Calculated properties

According to r2SCAN meta-GGA, Ge1 Pt1 Zr1 (Pnma) has a mean absorption cross section per unit volume of a small sphere in water at wavelengths from 400 to 700 nm of 11.1 μm² per μm³.

At the PBEsol, Reuss's bound at 300 K level, Mg2Co5SiB2 (P4/mbm) shows a PBEsol Reuss bulk modulus K$_R$ at 300 K of 196.9 GPa.